Simulation summary

| Formula | Case | Theory | Density of states within about 0.2 eV of the Fermi level [states/eV per atom] |
|---|---|---|---|
| Mg-Y-Al compound MgYAl4 | (100)-oriented slab, t_film ≈ 9 Å, surface ∥ parent {11-20}_hex, Cd replacing the outermost Mg | DFT (r2SCAN) | 0.443 |